First-principles data

With HSE06 hybrid DFT, we obtain for a (101) film of RhAuIn4 (about 7 Å thick ({111} on the underlying cubic axes), with Al for the outermost In) a computed energy gap of 0.0 eV. With HSE06 hybrid DFT, we obtain for the (110) AgIr2Mg3 surface (space group P4/mmm, tetragonal) (4.5 Å thin film) a computed energy gap of 0.0 eV. With WC, we obtain for the (001) surface of Sc2Ti2Sn2N (space group I4/mmm) (14.7 Å film) a computed energy gap of 0.0 eV. With GGA-PBEsol, we obtain for a (110)-cut slab of SnNi2Nb (approximately 11 Å thick, with Ge on the outermost Sn sites) a computed energy gap of 0.0 eV.